First-principles data

When the gas-phase bond fission of RhOBr2 yielding RhBr2 + O is calculated with B2GP-PLYP-D3(BJ)//ωB97X-D3(BJ) (remark: not checked against measurements), the bond strength (BDE, 0 K) is 4.21 eV.

We ran CCSD(T)//ωB97X-D3(BJ) on the gas-phase bond fission of AlBr2 yielding AlBr + Br (remark: not checked against measurements) and found that its bond strength (BDE, 0 K) is 2.30 eV.

When HCNH → NH + CH (gas phase) (parent molecule: iminomethyl radical) is calculated with ωB97M-V//ωB97X-D3(BJ) (remark: not checked against measurements), the bond strength (BDE, 0 K) is 6.98 eV.

When the gas-phase dissociation SiMe2(OSiH3) → SiMe(OSiH3) + CH3 is calculated with ωB97M-V//ωB97X-D3(BJ) (remark: not checked against measurements), the bond strength (BDE, 0 K) is 2.19 eV.

When the gas-phase dissociation Co(CO)(NO) → Co(NO) + CO is calculated with ωB97M-V//ωB97X-D3(BJ) (remark: not checked against measurements; unsure, as CCSD(T) disagrees; spin-contaminated; a ground state's spin is unsure; lacks the spin-orbit correction), the bond strength (BDE, 0 K) is 1.64 eV.

When the gas-phase dissociation CrO2F → CrO2 + F is calculated with ωB97M-V//ωB97X-D3(BJ) (remark: not checked against measurements; the double hybrid and the other functionals disagree), the bond strength (BDE, 0 K) is 4.78 eV.

We ran ωB97M-V//ωB97X-D3(BJ) on the gas-phase dissociation Zr(OtBu)4 → Zr(OtBu)3 + OtBu (remark: not checked against measurements) and found that its bond strength (BDE, 0 K) is 5.04 eV.

We ran PBE0-D3(BJ)//ωB97X-D3(BJ) on the gas-phase dissociation AlCl3(NCMe) → AlCl2(NCMe) + Cl (NCMe: acetonitrile) (remark: not checked against measurements) and found that its bond strength (BDE, 0 K) is 5.17 eV.

We ran PBE0-D3(BJ)//ωB97X-D3(BJ) on the gas-phase dissociation Hmmp → mmp + H (parent molecule: 1-methoxy-2-methyl-2-propanol, mmp: 1-methoxy-2-methyl-2-propoxyl radical) (remark: not checked against measurements) and found that its bond strength (BDE, 0 K) is 4.31 eV.

We ran B2GP-PLYP-D3(BJ)//ωB97X-D3(BJ) on the gas-phase bond fission of SO2Cl2 yielding SOCl2 + O (remark: not checked against measurements) and found that its bond strength (BDE, 0 K) is 3.90 eV.

We ran B2GP-PLYP-D3(BJ)//ωB97X-D3(BJ) on the gas-phase dissociation GaMe(PH3) → GaMe + PH3 (remark: not checked against measurements) and found that its bond strength (BDE, 0 K) is 0.15 eV.

When the gas-phase dissociation SnH3Et → SnH3 + C2H5 is calculated with PBE0-D3(BJ)//ωB97X-D3(BJ) (remark: not checked against measurements), the bond strength (BDE, 0 K) is 2.63 eV.

We ran B2GP-PLYP-D3(BJ)//ωB97X-D3(BJ) on the gas-phase dissociation MoO2Cl(OtBu) → MoO2(OtBu) + Cl (remark: not checked against measurements) and found that its bond strength (BDE, 0 K) is 4.47 eV.

When the gas-phase dissociation Zn(O2CH) → Zn + O2CH is calculated with r²SCAN-D4//ωB97X-D3(BJ) (remark: not checked against measurements), the bond strength (BDE, 0 K) is 2.10 eV.

We ran ωB97M-V//ωB97X-D3(BJ) on the gas-phase dissociation PhCN → C7H4N (SMILES N#Cc1[c]cccc1) + H (parent molecule: benzonitrile) (remark: not checked against measurements) and found that its bond strength (BDE, 0 K) is 4.88 eV.

When the gas-phase bond fission of H3PO3 yielding HOPHO2 + H (parent molecule: phosphonic acid) is calculated with PBE0-D3(BJ)//ωB97X-D3(BJ) (remark: not checked against measurements), the bond strength (BDE, 0 K) is 4.65 eV.